First-principles data

Crystal & Symmetry & Case & Method & Remark & Total spin moment m$_s$ of the cell [μ_B] \\
\hline
ScIn$_2$AlO$_6$ & R3 & point defect Pb$_{Sc}$, 1 in every 4 substituted & DFT (PBE) & doubtful & 0.924 \\